{"compound": "single C atom inserted into amorphous Ta36Si14N50", "system": "avg. across cells", "method": "r2SCAN on a learned potential's geometries", "remark": "a learned potential made the glass; too high, as those sites weren't relaxed in DFT", "median energy of its other sites above the most stable [eV]": 3.04}
{"compound": "single F atom inserted into amorphous TiN", "system": "avg. across cells", "method": "r2SCAN on a learned potential's geometries", "remark": "a learned potential made the glass; too high, as those sites weren't relaxed in DFT", "median energy of its other sites above the most stable [eV]": 2.23}
{"compound": "single C atom inserted into amorphous TiSi", "system": "avg. across cells", "method": "r2SCAN on a learned potential's geometries", "remark": "a learned potential made the glass; too high, as those sites weren't relaxed in DFT", "median energy of its other sites above the most stable [eV]": 1.72}
{"compound": "single O atom inserted into amorphous TaC", "system": "avg. across cells", "method": "r2SCAN on a learned potential's geometries", "remark": "a learned potential made the glass; too high, as those sites weren't relaxed in DFT", "median energy of its other sites above the most stable [eV]": 4.35}
{"compound": "an extra O atom in amorphous Al60Ti40", "system": "mean over cells", "method": "r2SCAN on a learned potential's geometries", "remark": "a learned potential made the glass; too high, as those sites weren't relaxed in DFT", "median energy of its other sites above the most stable [eV]": 1.52}
{"compound": "single O atom inserted into amorphous WSi2", "system": "avg. across cells", "method": "r2SCAN on a learned potential's geometries", "remark": "a learned potential made the glass; too high, as those sites weren't relaxed in DFT", "median energy of its other sites above the most stable [eV]": 2.34}
{"compound": "single F atom inserted into amorphous TiSi", "system": "avg. across cells", "method": "r2SCAN on a learned potential's geometries", "remark": "a learned potential made the glass; too high, as those sites weren't relaxed in DFT", "median energy of its other sites above the most stable [eV]": 1.63}